Formula; Symmetry; Case; Functional; Remark; Result
Ga₂I₃ (110) surface; P2₁/c, monoclinic; 10.2-Å-thick slab; DFT (r2SCAN); doubtful: a missing or small moment may come from starting with too little spin, or none; workfunction 5.05 eV
MgHgZnTe₃ (010) surface; Cm, monoclinic; 4.5-Å-thick slab; HSEsol; -; computed bandgap 2.80 eV
V₃Ir₄Al₈; Pm3̄m, cubic; neutral Al self-interstitial (Alᵢ), supercell size: 30 atoms; MS-PBEl; -; "N(E) within ~0.4 eV of EF 0.381 states/eV per atom; spin polarization near the Fermi level 33.39 %; net magnetic moment of the simulation cell (spin only) 16.43 μ_B; largest single-site spin moment (m_max) 2.244 μ_B"
YPdGe₂ (110) surface; P2₁/m, monoclinic; 8.6-Å-thick slab; r²SCAN+D3(BJ)-ATM; -; N(E) within ~0.2 eV of EF 0.430 states/eV per atom
SrCaMg4As2P2; Cmmm; -; MACE-MPA-0 (machine-learned potential); -; Γ-point frequency of the computational cell's topmost phonon branch 329.8 cm-1
Sc₆PtSe₂; P6̄2m, hexagonal; -; optB88-vdW; doubtful: it includes the strain energy of another functional's geometry; formation energy per atom -1.04 eV per atom
Mg₃MnN₃; Cmcm, orthorhombic; O replacing N (O_N) (6-fold site), on 1 of 12 sublattice sites; MVS; doubtful: the moment doesn't fit the electron count, so bands are partly filled on this k-mesh; "net magnetic moment of the simulation cell (spin only) 1.5 μ_B; largest single-site spin moment (m_max) 3.335 μ_B"
MgCd₃STe₃ (112̄0) surface; P3m1, trigonal; 11.1-Å-thick slab; DFT (LDA); doubtful: it includes the strain energy of another functional's geometry; surface energy γ 0.37 J/m^2